Computed values

Formula	Space group	Method	Remark	Energy of formation [eV/atom]
L11 CuPt	R-3m, No. 166	MACE-MPA-0 (machine-learned potential)	-	-0.2
tetragonal S5SbTa	I4mm, No. 107	PBEsol	doubtful: it includes the strain energy of another functional's geometry	-0.2
tetragonal Al2MoTi	P4/mmm, No. 123	PET-OMat-S (machine-learned potential)	-	-0.2
rhombohedral NaSbTe2	R-3m, No. 166	r2SCAN	doubtful: it includes the strain energy of another functional's geometry	-0.5
Cd3MgCo2O6	P31m	r²SCAN+rVV10	not the ground state	-1.4
orthorhombic Cs2F3H3Pt	Fmm2, No. 42	PBEsol	-	-1.3
trigonal AlAsB2P2	P3m1, No. 156	PBEsol	-	-0.1
rhombohedral ordered In0.4Ga0.6P	R3m, No. 160	r²SCAN+rVV10	doubtful: it includes the strain energy of another functional's geometry	-0.4